DFT results

MS2 run on cubic NbRh (#221), at the lattice parameters of MnRh finished: D(E) averaged from about 0.2 eV below to about 0.2 eV above E_F = 1.465 states/eV per atom, mean Fermi speed = 4.610 10⁵ m/s
PBEsol run on WC-type ZrSe finished: D(E) averaged from about 0.2 eV below to about 0.2 eV above E_F = 0.112 states/eV per atom
HSE06 run on monoclinic PtCu2 (#12) finished: D(E) averaged from about 0.2 eV below to about 0.2 eV above E_F = 0.258 states/eV per atom
r2SCAN+SOC run on rhombohedral Mo2AuC (#166), at the lattice parameters of Nb2AuC finished: D(E) averaged from about 0.2 eV below to about 0.2 eV above E_F = 0.670 states/eV per atom, mean Fermi speed = 3.863 10⁵ m/s
r2SCAN run on tetragonal HfPtPdAu (#119), at the lattice parameters of HfPtPdCu finished: D(E) averaged from about 0.2 eV below to about 0.2 eV above E_F = 0.263 states/eV per atom, mean Fermi speed = 7.153 10⁵ m/s
PBEsol run on SnGe (P4/nmm) finished: D(E) averaged from about 0.2 eV below to about 0.2 eV above E_F = 0.460 states/eV per atom, mean Fermi speed = 11.34 10⁵ m/s, isotropically averaged Drude plasma energy = 10.31 eV, in-plane Drude plasma frequency = 10.78 eV, intraband plasma energy for polarisation parallel to the c axis = 9.324 eV, ρ_0λ averaged over transport directions = 6.455 10⁻¹⁶ Ω m²
LDA run on tetragonal TaNbAu (#129) finished: D(E) averaged from about 0.2 eV below to about 0.2 eV above E_F = 0.706 states/eV per atom
LDA run on tetragonal Ta3Mo (#129) finished: D(E) averaged from about 0.2 eV below to about 0.2 eV above E_F = 0.996 states/eV per atom
rSCAN run on cubic Nb (#227) finished: D(E) averaged from about 0.2 eV below to about 0.2 eV above E_F = 0.965 states/eV per atom
SCAN run on W3Ag (Pm-3m) finished: D(E) averaged from about 0.2 eV below to about 0.2 eV above E_F = 0.484 states/eV per atom, mean Fermi speed = 7.091 10⁵ m/s
r2SCAN run on monoclinic Sn2Si3C3 (#6) finished: D(E) averaged from about 0.2 eV below to about 0.2 eV above E_F = 0.175 states/eV per atom
optB88-vdW run on Co2ZrGe2 (I4/mmm), -0.8% biaxial strain in the (110) plane finished: D(E) averaged from about 0.2 eV below to about 0.2 eV above E_F = 0.651 states/eV per atom
HISS+SOC run on TiRu3 (Pm-3m) finished: D(E) averaged from about 0.2 eV below to about 0.2 eV above E_F = 0.820 states/eV per atom, mean Fermi speed = 6.118 10⁵ m/s
HSE12s run on trigonal NbW2RuN4 (#156) finished: D(E) averaged from about 0.2 eV below to about 0.2 eV above E_F = 0.409 states/eV per atom
PBEsol run on orthorhombic Ta2WCO2 (#38), at the lattice parameters of Ta2WCN2 finished: D(E) averaged from about 0.2 eV below to about 0.2 eV above E_F = 0.493 states/eV per atom, isotropically averaged Drude plasma energy = 4.142 eV, ρ_0λ averaged over transport directions = 11.93 10⁻¹⁶ Ω m²
PBEsol run on tetragonal NbRh3Ga2 (#123) finished: D(E) averaged from about 0.2 eV below to about 0.2 eV above E_F = 0.338 states/eV per atom